| formula | case | functional | remark | result |
|---|---|---|---|---|
| hydroxylated m-HfO2(-111) slab with 2.3 singly coordinated and 2.3 bridge-bonded OH groups per nm² of surface | C atom (bonded to 3 H and C) of intact adsorbed HNEtMe, coverage 0.76 per nm² | PBEsol ΔSCF on r²SCAN+rVV10 geometries | its lab check passed, but had no case like this | core-level C 1s binding energy (from the vacuum level of the adsorbate-free surface, calibrated to one measured line) 289.92 eV |
| clean α-Al2O3(1-102) | C atom (bonded to H and 2 C; one of 5 alike) of intact adsorbed aniline, coverage 0.82 per nm² | PBEsol ΔSCF on r²SCAN+rVV10 geometries | - | core-level C 1s binding energy (from the vacuum level of the adsorbate-free surface, calibrated to one measured line) 290.28 eV |
| hydroxylated monoclinic ZrO2(-111), with 4.5 bridging OH per nm² | C atom (bonded to 3 H and C; one of 2 alike) of intact adsorbed Ru(EtCp)2, coverage 0.75 per nm² | HSE06 ΔSCF on r²SCAN+rVV10 geometries | its lab check passed, but had no case like this | core-level C 1s binding energy (from the vacuum level of the adsorbate-free surface, calibrated to one measured line) 289.90 eV |
| clean (100)-oriented TiN surface | C atom (in CH3; bonded to 3 H, and to Ti of the surface) of the adsorbed product of the step AlMe2(OiPr) → AlMe(OiPr)* + Me*, coverage 0.86 per nm² | RPBE ΔSCF on r²SCAN+rVV10 geometries | its lab check passed, but had no case like this; the program warned about the relaxation's electronic state; the product may have lower forms; the hole is probably overscreened in this small cell | core-level C 1s binding energy (from the Fermi level, calibrated to one measured line) 283.20 eV |
| pristine (010) facet of Pnma NiSi (smallest lattice constant b) | C atom (bonded to 3 H and C; one of 3 alike) of intact adsorbed tBuNH2, coverage 0.89 per nm² | PBEsol ΔSCF on r²SCAN+rVV10 geometries | its lab check passed, but had no case like this; the thin slab distorts; the surface is metastable, as it has a lower form | core-level C 1s binding energy (from the Fermi level, calibrated to one measured line) 285.05 eV |
| α-cristobalite SiO2(101) with 4.9 single silanols per nm² | C atom (in CH5O3Si; bonded to 3 H and Si) of the adsorbed product of the step O-SiH2Me* + O3 → O-SiHMe(OOOH)* (earlier: SiH3Me binds at O-H and loses H as H2), coverage 0.61 per nm² | HSE06 ΔSCF on r²SCAN+rVV10 geometries | its lab check passed, but had no case like this; the product may have lower forms | core-level C 1s binding energy (from the vacuum level of the adsorbate-free surface, calibrated to one measured line) 289.93 eV |
| clean β-Si3N4(0001) surface | C atom (bonded to 3 H and N; C-N 1.50 Å) of intact adsorbed Sn(NMe2)4, coverage 0.67 per nm² | PBEsol ΔSCF on r²SCAN+rVV10 geometries | its lab check passed, but had no case like this; the surface is metastable, as it has a lower form | core-level C 1s binding energy (from the vacuum level of the adsorbate-free surface, calibrated to one measured line) 290.54 eV |
| bare Mo(110) | C atom (in CO; bonded to O, and to 3 Mo of the surface) of the adsorbed product of the step CCTBA → CO* + C11H10Co2O5* (CCTBA dissociates at its Co-C bond), coverage 0.89 per nm² | PBEsol ΔSCF on r²SCAN+rVV10 geometries | its lab check passed, but had no case like this; the product may have lower forms | core-level C 1s binding energy (from the Fermi level, calibrated to one measured line) 284.76 eV |
| bare Al(111) | C atom (in C12H10Co2O6; bonded to 2 C and 2 Co) of reacted dicobalt hexacarbonyl tert-butylacetylene (rearranged), coverage 0.91 per nm² | r²SCAN ΔSCF on r²SCAN+rVV10 geometries | its lab check passed, but had no case like this; other products may be lower; a charge-transfer final state, so the main line may lie higher | core-level C 1s binding energy (from the Fermi level, calibrated to one measured line) 284.11 eV |
| pristine Ir(111) | C atom (bonded to O and 2 C; one of 3 alike) of intact adsorbed Ir(acac)3, coverage 0.63 per nm² | RPBE ΔSCF on r²SCAN+rVV10 geometries | its lab check passed, but had no case like this; a charge-transfer final state, so the main line may lie higher | core-level C 1s binding energy (from the Fermi level, calibrated to one measured line) 285.95 eV |
| clean rutile-TiO2(110) slab | C atom (in CH3; bonded to 3 H, and to Ti of the surface) of the adsorbed product of the step InMe3 → InMe2* + Me*, coverage 0.87 per nm² | PBEsol ΔSCF on r²SCAN+rVV10 geometries | its lab check passed, but had no case like this; the product may have lower forms | core-level C 1s binding energy (from the vacuum level of the adsorbate-free surface, calibrated to one measured line) 288.53 eV |
| hydroxylated rutile SnO2(110), with 4.7 terminal OH and 4.7 bridging OH per nm² | C atom (in C4H12N2Sn; bonded to 3 H and N; one of 4 alike) of the adsorbed product of the step O-H* + O-Sn(NMe2)3* → (O)2Sn(NMe2)2* + HNMe2 (earlier: Sn(NMe2)4 binds at O-H and loses NMe2 as HNMe2), coverage 0.78 per nm² | PBEsol ΔSCF on r²SCAN+rVV10 geometries | its lab check passed, but had no case like this; the product may have lower forms | core-level C 1s binding energy (from the vacuum level of the adsorbate-free surface, calibrated to one measured line) 291.13 eV |
| pristine Ti(0001) | C atom (in C2H5S; bonded to 3 H and C) of reacted EtSH (split into C2H5S (on Ti) and H (on Ti)), coverage 0.84 per nm² | PBEsol ΔSCF on r²SCAN+rVV10 geometries | its lab check passed, but had no case like this; other products may be lower | core-level C 1s binding energy (from the Fermi level, calibrated to one measured line) 285.26 eV |
| F-terminated Si(100)-(2×1) (one F per dimer atom) | C atom (in C6H18N3Sn; bonded to 3 H and N; one of 6 alike) of reacted Sn(NMe2)4 (split into C6H18FN3Sn (with F from the slab, with no bond to the surface) and C2H6N (on Si)), coverage 0.85 per nm² | PBEsol ΔSCF on r²SCAN+rVV10 geometries | its lab check passed, but had no case like this; other products may be lower | core-level C 1s binding energy (from the vacuum level of the adsorbate-free surface, calibrated to one measured line) 291.42 eV |
| pristine Ru(0001) | C atom (bonded to O and Co) of intact adsorbed Co(CO)3(NO), coverage 0.99 per nm² | PBEsol ΔSCF on r²SCAN+rVV10 geometries | its lab check passed, but had no case like this; partly dissociated, with a bond stretched by over 18% | core-level C 1s binding energy (from the Fermi level, calibrated to one measured line) 285.86 eV |
| hydroxylated bixbyite Y2O3(111), with 3.1 bridging OH per nm² | C atom (in C2H6In; bonded to 3 H and In; C-In 2.18 Å) of the adsorbed product of the step O-H* + InMe3 → O-InMe2* + CH4, coverage 0.52 per nm² | PBEsol ΔSCF on r²SCAN+rVV10 geometries | its lab check passed, but had no case like this; the product may have lower forms | core-level C 1s binding energy (from the vacuum level of the adsorbate-free surface, calibrated to one measured line) 288.29 eV |
| bare Cu(110) | C atom (in C2H6Al; bonded to 3 H and Al, and to Cu of the surface) of the adsorbed product of the step AlMe3 → AlMe2* + Me*, coverage 0.93 per nm² | RPBE ΔSCF on r²SCAN+rVV10 geometries | its lab check passed, but had no case like this; the product may have lower forms | core-level C 1s binding energy (from the Fermi level, calibrated to one measured line) 283.74 eV |
| pristine W(110) | C atom (bonded to 3 H and Al, and to W of the surface; one of 3 alike) of intact adsorbed AlMe3, coverage 0.88 per nm² | r²SCAN ΔSCF on r²SCAN+rVV10 geometries | its lab check passed, but had no case like this; at best metastable, as a reacted form is lower | core-level C 1s binding energy (from the Fermi level, calibrated to one measured line) 283.36 eV |
| hydroxyl-terminated wurtzite ZnO(0001) with bridging OH at a surface density of 5.6 nm⁻² | C atom (in C2H7InNO; bonded to 3 H and N; one of 2 alike) of the adsorbed product of the step O-In(NMe2)2* + H2O → O-In(NMe2)(OH)* + HNMe2 (earlier: In(NMe2)3 monomer binds at O-H and loses NMe2 as HNMe2), coverage 0.92 per nm² | HSE06 ΔSCF on r²SCAN+rVV10 geometries | its lab check passed, but had no case like this; the slab has an unscreened polarization field; the slab's own field lowers the top's lines by roughly 0.2 eV against the substrate's; the product may have lower forms | core-level C 1s binding energy (from the vacuum level of the adsorbate-free surface, calibrated to one measured line) 288.88 eV |
| pristine Co(0001) | C atom (in C5MoO5; bonded to O and Mo, and to 2 Co of the surface) of the adsorbed product of the step Mo(CO)6 → Mo(CO)5* + CO*, coverage 1.19 per nm² | r²SCAN ΔSCF on r²SCAN+rVV10 geometries | its lab check passed, but had no case like this; the product may have lower forms | core-level C 1s binding energy (from the Fermi level, calibrated to one measured line) 285.50 eV |
| hydrogen-passivated Si0.5Ge0.5(100)-2×1 surface (one H on each dimer atom) | C atom (in C9H17N2Zr; bonded to H, 2 C and Zr; one of 5 alike) of the adsorbed product of the step Si-H* + ZrCp(NMe2)3 → Si-Zr(C5H5)(NMe2)2* + HNMe2, coverage 0.82 per nm² | PBEsol ΔSCF on r²SCAN+rVV10 geometries | its lab check passed, but had no case like this; one random arrangement of the alloy; the product may have lower forms | core-level C 1s binding energy (from the vacuum level of the adsorbate-free surface, calibrated to one measured line) 289.67 eV |